DFT results

| Formula | Symmetry | System | Theory | Remark | Result |
|---|---|---|---|---|---|
| Ga5Zn3Sr2 | P-4m2, No. 115 | neutral V_Sr defect, supercell of 30 atoms | r2SCAN+D3(BJ)-ATM | - | density of states within about 0.4 eV of the Fermi level 0.344 states/eV per atom |
| (100) alpha-WB surface | - | t_film = 6.2 Å | HSEsol | - | work function 4.62 eV |
| RhMo3Nb4 | Pmmm, No. 47 | W_Nb defect (next to 4 Mo and 4 Rh), 1/16 substitution | rev-vdW-DF2 | - | density of states within about 0.4 eV of the Fermi level 0.705 states/eV per atom |
| (110) Pt8V surface | I4/mmm, No. 139 | t_film = 17.6 Å | DFT (r2SCAN) | - | density of states within about 0.2 eV of the Fermi level 1.026 states/eV per atom |
| V2MgO2F8 | C2/m, No. 12 | nanosheet, thickness 1 layer | r2SCAN+rVV10 | - | electron affinity 6.40 eV |
| MoBa3O6 | C2/m, No. 12 | - | DFT (PBEsol) | - | lowest optical phonon at the zone centre (negative if imaginary) 57.14 cm⁻¹ |
| 1T-SiTe2 | P-3m1, No. 164 | Au_Si defect, Au doping level: 5.56% | BEEF-vdW | - | density of states within about 0.4 eV of the Fermi level 0.421 states/eV per atom |
| (110) tetragonal GeP surface | - | t_film = 10.0 Å | DFT (r2SCAN) | - | work function 4.35 eV |
| K2MgCoH6 | P-3m1 | (11-20) surface, 5.7 Å film | hybrid DFT (HSE06) | - | computed band gap 0.00 eV |
| (110) Nb2Ta2Ti surface | C2/m, No. 12 | t_film = 8.7 Å | DFT (r2SCAN) | - | work function 3.96 eV |
| L12 Pt3Ag | Pm-3m | Re substituting for Pt, 1 in 24 | r2SCAN+D3(BJ)-ATM | - | density of states within about 0.4 eV of the Fermi level 0.783 states/eV per atom |
| Y3Au2Ag3 | P31m | - | hybrid DFT (HSE06) | - | density of states within about 0.4 eV of the Fermi level 0.511 states/eV per atom |
| K2CuVS4 | Fddd | (100) surface, 5.3 Å film | hybrid DFT (HSE06) | doubtful: it includes the strain energy of another functional's geometry | surface energy 0.72 J/m2 |
| Cu7P | Fm-3m, No. 225 | neutral Cu_P defect, supercell of 32 atoms | hybrid DFT (HSE06) | - | density of states within about 0.4 eV of the Fermi level 0.207 states/eV per atom |
| (100) Ni4Ta3 surface | I4/mmm, No. 139 | t_film = 6.3 Å | SOGGA | - | work function 4.16 eV |
| CaI2 | R-3m | Se substituting for I, 1 in 24 | r2SCAN+D3(BJ) | - | lattice constant a 4.486 Å; lattice constant c 20.94 Å; mean distance from the doped site to its 3 nearest neighbours 2.900 Å; change in volume per atom -0.419 % |
| ordered Sn0.4Ge0.6 | Cm, No. 8 | Pb_Sn defect (next to 3 Ge and 1 Sn), 1/12 substitution | DFT-LDA | - | density of states within about 0.4 eV of the Fermi level 0.096 states/eV per atom |
| Mg4SiGeO8 | F-43m | - | rigid-ion Morse (force field) | - | transverse speed of sound in a polycrystal 4.816 km/s; elastic Debye temperature 740.6 K |
| monoclinic VInO4 | C2/m, No. 12 | - | optB88-vdW | doubtful: it includes the strain energy of another functional's geometry | formation energy -2.24 eV/atom |
| LaO2 | P-1, No. 2 | - | rMS-RPBEl | doubtful: it includes the strain energy of another functional's geometry | formation energy -2.71 eV/atom |
| Al2Ru3B2 | Cmmm, No. 65 | Si_Al defect, 1/10 substitution | MS-B86bl | - | density of states within about 0.4 eV of the Fermi level 0.389 states/eV per atom |
| Zn4Pd2Y | P42/mnm, No. 136 | - | DFT-LDA | doubtful: it includes the strain energy of another functional's geometry | formation energy -0.53 eV/atom |
| Hf5Ru4In | P4/mmm | (110) surface, 4.5 Å film | DFT (PBEsol) | - | surface energy 2.02 J/m2 |
| InGaNb2O8 | P2 | - | DD-RSH-CAM | - | computed band gap 5.66 eV |